Calculated properties

With DFT-r2SCAN, we obtain for an O atom (bonded to 2 Ga and 1 Zn; 3.20 Å from the defect) at an O vacancy holding one H (charge +1; as H on metal; the missing O was bonded to 1 In, 1 Ga and 2 Zn; nearest metals Ga at 1.9 Å, Zn at 2.0 Å, In at 2.3 Å, Zn at 2.6 Å and Ga at 3.5 Å) in InGaZnO4 in a low-density amorphous state at 5.53 g/cm³ (remark: such values missed their lab check; a learned potential made the glass) a ¹⁷O quadrupole coupling constant (C_Q) of 4.94 MHz and a η (EFG) of 0.62.